Ba2TaSbO6 (R3)
functional: hybrid DFT (HSE06)
formation energy: -2.56 eV/atom